DFT results

| formula | symmetry | case | method | vacuum work function [eV] |
|---|---|---|---|---|
| Ta2MoN3 | P-62m | (10-10) surface, 13.4 Å film | HSE06 | 4.73 |
| (110)-oriented Heusler MgNi2Sb surface | - | 8.6 Å thick layer | LDA | 4.15 |
| Zr4NbPd3 | - | (110) film, film thickness ~7 Å | r2SCAN | 4.01 |
| (101)-oriented CeNiSb2 surface | P4/nmm, #129 | 11.8 Å thick layer | HSE06 | 4.53 |